Calculated properties

Ga4BAs2Sb3 in R3m, #160 / PET-MAD-S 1.6 (machine-learned potential) / bulk modulus K 62 GPa
InSbPAs in Pmm2, #25 / DFT (PBEsol) / D(E) averaged from about 0.2 eV below to about 0.2 eV above E_F 0.282 states/eV per atom
Na2NiO2 in I4/mmm / MACE-MPA-0 (machine-learned potential) (remark: not the ground state) / elastic constant C44 18.68 GPa / Poisson's ratio (Hill) 0.252 / longitudinal sound velocity v_l (polycrystalline) 4.870 km/s / transverse wave speed c_T in a polycrystalline solid 2.804 km/s / θ_D^el 378.9 K
SrCuOS in Pmmm / DFT (PBEsol) (remark: doubtful) / D(E) averaged from about 0.2 eV below to about 0.2 eV above E_F 0.332 states/eV per atom
LiMgAlF6 (lithium magnesium aluminum fluoride) in P312, #149 / DFT (PBEsol) / bulk modulus K 91 GPa
Bi2Sb2SeTe5 in Cm / PET-MAD-S 1.6+D3(BJ) (machine-learned potential) (remark: without LO-TO splitting) / highest-frequency Γ mode without LO–TO splitting 173 cm-1
Y-Pt compound YPt5 in P6/mmm, #191 / RPBE / V/N 19 Å3/atom
HfW in Pm-3m, +2.4% biaxial strain in the (110) plane, other dimensions held / PET-OMAD-S (machine-learned potential) / strain energy per atom 20.99 meV atom⁻¹ / mean in-plane normal stress in the tension-positive convention 7.476 GPa
ScLaBiFeO6 in R3, +1.5% uniaxial strain along [0001] / r2SCAN meta-GGA (remark: not the ground state) / net spin moment 0.5 μB per atom
γ-TiCu in P4/nmm, #129, under 4 GPa / DFT (PBEsol) / lattice parameter along the a axis 3.049 Å / c-axis length 5.798 Å / theoretical density 6.866 g cm⁻³ / mean nearest-neighbour (NN) spacing 2.544 Å / minimum first-shell distance around Ti 2.584 Å / maximum first-shell bond length around titanium 3.101 Å [experiment: TiCu (B11, P4/nmm) at ambient pressure: a = 3.12, c = 5.92 Å; TiCu (amorphous) at ambient pressure: density = 6.25 g/cm³]
Ti-W-Ni compound TiWNi4 in F-43m, #216 / PET-OMat-S (machine-learned potential) / polycrystalline shear modulus in the Voigt-Reuss-Hill approximation 95.72 GPa / Young's modulus (Voigt–Reuss–Hill average) 248.9 GPa / elastic constant C11 315.7 GPa / elastic constant C12 153.1 GPa / elastic constant C44 106.7 GPa / Poisson's ratio (Hill) 0.300
β-Sn3N4 / DFT (PBEsol) / V/N 17 Å3/atom
HfTe2 in P-3m1 / DFT-LDA / D(E) averaged from about 0.2 eV below to about 0.2 eV above E_F 0.303 states/eV per atom / average Fermi velocity 5.162 10⁵ m/s
Cd2HgSe3 (cadmium mercury selenide) in P3m1, #156 / r2SCAN meta-GGA / elastic constant C33 79.71 GPa / elastic constant C44 12.62 GPa / Poisson's ratio (Hill) 0.369 / longitudinal sound velocity v_l (polycrystalline) 3.356 km/s / transverse wave speed c_T in a polycrystalline solid 1.530 km/s / θ_D^el 166.7 K
WMoS3Se in P3m1, #156, -1.5% strain applied along the [1-100] axis / GFN1-xTB (tight binding) (remark: doubtful) / electron effective mass m* 1.30 m0
BN in Fmm2, +4.5% biaxial strain in the (010) plane / DFT-LDA / lowest zone-centre optic mode frequency (negative when imaginary) 745.0 cm-1
MnZn4 in Im-3m / LDA (VWN) (remark: not the ground state; doubtful) / D(E) averaged from about 0.4 eV below to about 0.4 eV above E_F 0.775 states/eV per atom
IrCoSi2 (iridium cobalt silicide) in P21, #4 / DFT (PBE) / V/N 12 Å3/atom
ZrV3N4 (zirconium vanadium nitride) in Cmmm, #65 / DFT (PBE) (remark: not the ground state; doubtful) / D(E) averaged from about 0.2 eV below to about 0.2 eV above E_F 0.699 states/eV per atom / spin polarisation in the vicinity of the Fermi level 33.30 % / largest on-site spin moment 0.764 Bohr magnetons
Cd5S2Se2Te in Imm2, #44 / GLLB-SC (remark: doubtful) / hole conductivity effective mass (directional harmonic mean) 0.295 m0
La-In compound La2In in P63/mmc, #194 / LAK / D(E) averaged from about 0.2 eV below to about 0.2 eV above E_F 1.325 states/eV per atom
WNbS4 (tungsten niobium sulfide) in P-6m2, #187 / DFT (PBEsol) (remark: doubtful: it includes the strain energy of another functional's geometry) / formation energy -1.0 eV/atom
Hf2ZrSnO8 (hafnium zirconium tin oxide) in P1, #1, +1.6% strain applied along the [001] axis / DFT (PBEsol) / maximum first-shell bond length around zirconium 2.339 Å / average lateral strain -0.441 %
ordered Sn0.5Si0.5O2 in P21/c, #14 / SevenNet-l3i5 (machine-learned potential) / formation energy -2.0 eV/atom
SnGe in P3m1 / r2SCAN+D3(BJ) / D(E) averaged from about 0.4 eV below to about 0.4 eV above E_F 0.115 states/eV per atom
B2 TiZn in Pm-3m / DFT (PBEsol) / bulk modulus K 127 GPa
TaVMoO8 (tantalum vanadium molybdenum oxide) in Cm, #8, under 5 GPa / r2SCAN meta-GGA / electron effective mass m* 1.16 m0
Fe-Co-Ni compound Fe5Co3Ni2 in Cmmm, #65 / MACE-MPA-0 (machine-learned potential) (remark: doubtful: it relaxed to a cell whose proportions differ from the given one's by over 8%) / formation energy 0.0 eV/atom
InGaPSb in P3m1, -1.6% biaxial strain in the (0001) plane / WC / calculated electronic band gap 0.0 eV
Pd-Al compound PdAl2 in Fm-3m, #225 / PET-MAD-S 1.6 (machine-learned potential) / formation energy -0.6 eV/atom
FeNiBr4 in C2/m, on the lattice of FeNiCl4 / vdW-DF-cx / D(E) averaged from about 0.2 eV below to about 0.2 eV above E_F 0.770 states/eV per atom / spin polarisation in the vicinity of the Fermi level -96.37 % / largest on-site spin moment 3.521 Bohr magnetons
Y2GaN3 (yttrium gallium nitride) in Cm, #8 / TPSS / hole conductivity effective mass (directional harmonic mean) 0.431 m0